Computed values

## clean C54 TiSi2(001) surface, surface Ti atom (bonded to H and 8 Si, and to C and Si of the adsorbate; level with the adsorbate-free surface's top heavy atom) beside reacted SiMe3(OMe) (split into C3H9Si (on Si and Ti) and CH3O (on Ti)), coverage 0.64 per nm²
PBEsol ΔSCF on r2SCAN+rVV10 geometries results
remark: its lab check passed, but had no case like this; the thin slab distorts; the surface is metastable, as it has a lower form; other products may be lower
XPS chemical shift of Ti 2p3/2 from the substrate component: 0.46 eV

## TaF adsorbed on the Al-terminated Al3Ta(110) surface pre-covered by 8.6 F nm⁻², 1.4 nm² cell
rev-vdW-DF2 results
remark: this method missed its lab check on clean surfaces; the surface itself rearranges; the layer rearranges into a higher form than its reference, and a lower one may exist
ΔEf (vs. Ta(s), HF(g), H2(g)): 0.36 eV
ΔΔE_ads vs. clean surface (positive = weaker binding): 0.49 eV

## an N vacancy with added H near the interface of Si3N4 on the polar faces of Al0.25Ga0.75N, 1.2 Å into the amorphous Si3N4 from interface 1, the metal face, (0001), of Al0.25Ga0.75N against Si3N4
TASK results
remark: one site in one model; the passivant doesn't stay bonded at the defect; its depth differs with its charge; the same calculation in HSE06 missed its lab check
trap energy ET − EV for the +2/0 transition, with respect to the Al0.25Ga0.75N valence band: 1.72 eV

## amorphous SiO2 network averaging 1/6 OH group per Si atom (model stoichiometry Si36O75H6), one Cl2 molecule, at one cell's bottleneck, centred 2.2 Å from the nearest atom of the undisturbed glass, closest contact Cl to H 2.75 Å
r2SCAN on r2SCAN+rVV10 geometries results
remark: not checked against measurements; the glass is a bond-switching model
percolation barrier for permeation through the glass, measured from the free gas: 1.09 eV
diffusion activation energy ED (maximum along the most favourable pathway through the glass, measured from the most stable site): 1.29 eV

## Ta2AlC in P6_3/mmc, F at a vacancy trap on the Ta sublattice, F next to 3 Al and 1 Ta
PBEsol on rescaled r2SCAN geometries results
remark: not checked against measurements
binding energy of interstitial fluorine to the vacancy excluding ZPE (positive for attraction): 0.88 eV
zero-point-corrected vacancy binding energy E_bind of interstitial F (ZPE from r2SCAN, positive when binding is favorable): 0.87 eV

## TS2 (Si–Ge bond cleavage, SiGe model cluster SiH2F-GeH3, aqueous F⁻ etchant), 3 further explicit waters, etchant at 1 mol/L, associative path; at this point: Si-Ge breaks
ωB97M-V/SMD//B3LYP-D4 results
Si(central)–Ge(leaving) Wiberg index: 0.28
IAO charge on the central Si atom: 1.40 e
q_IAO(leaving Ge): -0.32 e

## non-crystalline In–Ga–Zn oxide with [In]:[Ga]:[Zn] = 1:4:1, Ga atom (bonded to 4 O; 3.77 Å from the defect) at an O vacancy (charge 0; the missing O was bonded to 1 Ga and 2 Zn; nearest metals Zn at 1.5 Å, Ga at 1.7 Å, Zn at 1.9 Å, Ga at 3.2 Å and In at 3.6 Å)
r2SCAN results
remark: such values missed their lab check; a learned potential made the glass; includes a lasting rearrangement of the glass; the sign means little, as η is near 1
⁷¹Ga NMR quadrupolar coupling parameter C_Q: -24.3 MHz
asymmetry parameter η of the electric field gradient tensor: 0.94

## α-cristobalite SiO2(101) with 4.9 Q³ silanols/nm², N atom (in C7H12NZr; bonded to 2 C and Zr) of the adsorbed product of the step O-Zr(C5H5)(NMe2)2* → O-ZrH(C5H5)(NMe2)* + MeN=CH2 (earlier: ZrCp(NMe2)3 binds at O-H and loses NMe2 as HNMe2), coverage 0.61 per nm²
PBEsol ΔSCF on r2SCAN+rVV10 geometries results
remark: not checked against measurements; the product may have lower forms
ΔEB(N 1s) referenced to the mean of 3 N atoms bonded to 2 C and Zr in gas-phase CpZr(NMe2)3: 0.82 eV